Within PET-OMAD-S (machine-learned potential), cubic perovskite CaNbO3 [Pm-3m] is found to have a longitudinal speed of sound in a polycrystal of 7.589 km/s, a transverse speed of sound in a polycrystal of 3.619 km/s and an elastic Debye temperature of 520.2 K.
alpha′-FeCo was studied in GGA-PBE, where its density equals 8.275 g/cm³, its mean distance to the nearest neighbour equals 2.464 Å, its lattice constant a equals 2.845 Å and its shortest distance from Co to another atom equals 2.464 Å. Experiment gives it a density of 8.2 g/cm³ (wairauite) and a = 2.86 Å (wairauite).
SnTiCd2O6 [R3, #146] (-1.6% isotropic strain within the (0001) plane) was studied in r²SCAN, where its strain normal to the (0001) plane equals 1.708 %.
Within PET-OMat-S (machine-learned potential), Co3FeLi2O8 [R3m, #160] is found to have a volume of 9.6 Å³ per atom.
Within r²SCAN, MoNbS2Se2 [P3m1] is found to have a theoretical band gap of 0.00 eV.
Within PET-OMat-S (machine-learned potential), NbNi2In [P4/mmm] is found to have an elastic constant C44 of 40.56 GPa and a Poisson's ratio (Hill average) of 0.351.
YSc3B2N6 [Cm, #8] was studied in r²SCAN, where its mean electron effective mass equals 1.27 electron masses.
GeTe [Pnma] was studied in PET-OMat-S (machine-learned potential) (remark: doubtful: it includes the strain energy of another functional's geometry), where its formation energy equals -0.08 eV per atom. Experimentally, GeTe (R3m) has a formation enthalpy of -7.8 kcal/mol (298 K).
Within LDA, SnCu2Ag [Pmn2_1, #31] (+0.5% isotropic strain within the (001) plane) is found to have a density of states within about 0.2 eV of the Fermi level of 0.287 states/eV per atom.
Within GGA-PBE, ordered Ge0.25Si0.75O2 [P321, #150] (ordered, space group P321, 12% unlike pairs) is found to have a volume of 16.8 Å³ per atom.
Within LDA, Sn3S5Se [P3m1] (-0.75% biaxial strain in the (0001) plane) is found to have a hole mass (harmonic mean over directions) of 0.624 m_e, an energy relative to the unstrained cell of 1.168 meV/atom and a mean in-plane stress, positive in tension of -1.150 GPa.
SnGe2Sb2Te6 [R3m] was studied in rev-vdW-DF2, where its volume equals 30.8 Å³ per atom.